Formula & Space group & System & Functional & Remark & Total magnetic moment per atom [μB/atom] & measured \\
\hline
Ni-Pt-Mn compound Ni$_2$PtMn & P4/mmm & - & SOGGA & - & 1.14 & - \\
Ti-V-Zn compound TiVZn$_4$ & F-43m & - & r2SCAN & not the ground state & 0.45 & - \\
Mn-Ga compound Mn$_3$Ga & Fm-3m & - & vdW-DF-cx & not the ground state & 1.65 & Mn3Ga (cubic D0_3, Fm-3m): saturation moment per atom 0.133 μB (film, 300 K, on V-buffered MgO, possible atomic disorder) \\
Cr-Fe-Al compound Cr$_3$FeAl$_4$ & P4/mmm & - & PBEsol+SOC & not the ground state & 1.06 & - \\
tin molybdenum oxide (SnMoO$_4$) & I4$_1$md & - & HSE06 & not the ground state & 0.33 & - \\
iron cobalt silicide (FeCoSi$_2$) & P4/mmm & - & r2SCAN+SOC & - & 0.29 & - \\
Fe-Al-Ni compound Fe$_3$AlNi$_2$ & P3m1 & - & r2SCAN & - & 1.57 & - \\
K2HfRuO6 & Fm-3m, #225 & - & LDA & - & 0.00 & - \\
Ni-Sn compound NiSn & P6$_3$/mmc & lattice fixed to that of IrSn & WC & - & 0.00 & - \\
lithium osmium fluoride (LiOsF$_6$) & R-3 & - & LAK & - & 0.38 & - \\
RuCuBi2O6 & R3 & - & LDA & not the ground state & 0.06 & - \\
manganese cobalt germanide (Mn$_3$Co$_4$Ge) & I4/mmm & (100) biaxial strain, ε = -0.8% & r2SCAN & - & 1.63 & - \\
Fe-Sn compound Fe$_4$Sn$_3$ & I4/mmm & - & PBEsol+SOC & - & 1.38 & - \\
silver copper iron oxide (AgCuFe$_2$O$_4$) & P-6m2 & - & HSE06 & doubtful: the run may have ended in a false, metastable or unconverged electronic or spin state & 0.25 & - \\
Zr-Cr-Mn-Fe compound Zr$_2$CrMn$_2$Fe & C2/m & - & r2SCAN+rVV10 & doubtful & 0.66 & - \\
SnNi$_4$SiO$_8$ & F-43m & 8 GPa & DD-r2SCANH & - & 0.57 & - \\
Ca2RuZnO6 & I4/m & on the lattice of Sr2RuZnO6 & optB86b-vdW & - & 0.20 & - \\
calcium cobalt fluoride (CaCoF$_6$) & R-3m & - & r2SCAN & - & 0.62 & - \\
CrNiIrPt & Pmmm & - & PBEsol & - & 0.40 & - \\
strontium copper oxide (SrCu$_3$O$_4$) & Cmmm & uniaxial strain ε = -1.5% along [010] & TM & - & 0.12 & - \\
Cr-Ni compound CrNi$_5$ & Cmmm & - & PBEsol & - & 0.24 & - \\
Pd-Fe-Au compound Pd$_2$FeAu & P4/mmm & - & PBEsol & - & 0.90 & - \\
Fe-Pt compound FePt$_2$ & Immm & - & PBEsol & - & 1.15 & - \\
MnFePtAl & F-43m & - & MS0 & - & 1.00 & - \\
Fe$_8$SbAs$_2$P & Imm2 & - & SCAN+rVV10 & - & 1.78 & - \\
Mo-Co-Au compound MoCo$_2$Au$_2$ & P-3m1 & - & rev-vdW-DF2 & - & 0.35 & - \\
Ni2GeO4 & Fd-3m & +2% biaxial strain in the (001) plane, other dimensions held & PBEsol & - & 0.57 & - \\
Co-Ga compound Co$_3$Ga & I4/mmm & - & SOGGA & - & 1.00 & - \\
OsBaAsO$_6$ & P312 & - & GAM & not the ground state & 0.32 & - \\
manganese nickel germanide (Mn$_2$NiGe) & P4/mmm & - & SOGGA & - & 1.48 & - \\
manganese beryllium zinc oxide (MnBeZn$_2$O$_4$) & I-42m & uniaxial strain ε = -2.4% along [110] & CAM-B3LYP & - & 0.62 & - \\
BaMnWO6 & P312 & -2% uniaxial strain along [11-20] & r2SCAN & - & 0.33 & - \\